First-principles data

Q: What does ωB97X-D3(BJ) give for gaseous MnBr(CO)5⁻ (doublet, anion of: bromopentacarbonylmanganese)?
A: The lowest Hirshfeld spin population on one carbonyl ligand is 0.00 and the highest Hirshfeld spin population on one carbonyl ligand is 0.06.

Q: What does ωB97X-D3(BJ) give for gaseous RhI(CO)3⁻ (doublet, anion of: tricarbonyliodorhodium)?
A: The lowest Hirshfeld spin population on one carbonyl ligand is 0.13 and the highest Hirshfeld spin population on one carbonyl ligand is 0.19.